Computed values

trigonal AgAuAl2S4 [No. 156], m/n superlattice, m = 3, n = 3; GGA-PBEsol (remark: doubtful); hole mass (harmonic mean over directions) 0.998 m_e
cubic HfNi4Hg [No. 216]; GGA-PBEsol; volume 13 Å³ per atom
trigonal PdAuNiSn2 [No. 156]; r²SCAN; computed band gap 0.0 eV
FeCl2, freestanding sheet, bilayer, 0° twist, Cl atop Cl; LDA; net magnetic moment 1.3 μB per atom